First-principles data

Crystal	Symmetry	experimental value	Theory	Result
MnNb2N3	No. 63	-	r²SCAN	formation energy from the elements -1.07 eV per atom
Au2SbSe3	No. 15	-	r2SCAN+rVV10	calculated density 7.81 g/cm3; ΔE vs. competing phases 69 meV per atom; cohesion energy 3.18 eV per atom
M-yttrium niobate	-	optical gap 4.3 eV (luminescence excitation spectrum), band gap 4.1 eV	HSE06	theoretical minimum vertical gap between the valence and conduction bands 5.38 eV; theoretical E_g (with SOC) 5.24 eV
CrVF8	No. 14	-	r2SCAN+U	atomic volume 13.5 Å³ per atom
SrMo6Se5S	No. 6	-	r2SCAN+rVV10	calculated density 6.33 g/cm3; ΔE vs. competing phases 17 meV per atom; cohesion energy 5.02 eV per atom
manganese mononitride	No. 194	-	r2SCAN+rVV10	shear elastic modulus 119 GPa; Young's modulus E 297 GPa
ordered Mg0.5Cd0.5GeP2	No. 82	-	HSE06	total magnetic moment per atom 0.00 μB per atom
InAlO3	No. 194	-	HSE06	formation energy from the elements -2.36 eV per atom
YIn3O3	No. 156	-	r²SCAN	atomic volume 17.9 Å³ per atom
Zn2CoF6	No. 60	-	r2SCAN+U+rVV10	calculated density 4.97 g/cm3; ΔE vs. competing phases 7 meV per atom
CrNb9O7	No. 123	-	r²SCAN	formation energy from the elements -1.77 eV per atom
Ir2Si3S3	No. 148	-	r²SCAN	shear elastic modulus 94 GPa; Young's modulus E 232 GPa